formula; space group; system; theory; remark; axial ⁹¹Zr hyperfine coupling b (A∥ = a + 2b) [MHz]
monoclinic hafnia; -; nearest-neighbor F_O–Zr_Hf pair, charge 0, spin 1/2, on the O site with 3 Hf at a mean 2.08 Å, about C1 symmetry, nucleus: Zr with 6 O at 2.13 to 2.27 Å and 1 F at 2.22 Å, part of the defect and with the most spin; HSE06 hybrid DFT; "hardly checked against measurements for such a metal; the orbital term is left out, and may be large; the isotropic part lacks core polarization"; -17.0
HZO; Pc; nearest-neighbor Al_Zr–Sc_Hf pair, polar orthorhombic phase, Hf and Zr in alternate (001) planes, charge -1, spin 1/2, about C1 symmetry, nucleus: Zr with 7 O at 2.01 to 2.41 Å, 2.41 Å from the atom with the most spin; PBEsol on HSE06 geometries; "this charge is never the stable one; the isotropic part lacks core polarization"; 0.21
monoclinic zirconium dioxide; -; Co_Zr, charge +2, spin 5/2, about C1 symmetry, nucleus: Zr with 7 O at 2.02 to 2.28 Å, 3.93 Å from the atom with the most spin; PBEsol on HSE06 geometries; "hardly checked against measurements for such a metal; a lower, rearranged state exists; the ground state is unsure; another electronic state than HSE06's; the isotropic part lacks core polarization"; 0.14
ZrSiO4; I41/amd; P on Si's site next to P on Si's site, charge +1, spin 1/2, about Cs symmetry, nucleus: Zr with 8 O at 2.18 to 2.37 Å, with the most spin; r²SCAN on HSE06 geometries; "hardly checked against measurements for such a metal; this charge is never the stable one; the orbital term is left out, and may be large; the isotropic part lacks core polarization; in a test radical the isotropic part was over 25% off the all-electron value"; 22.3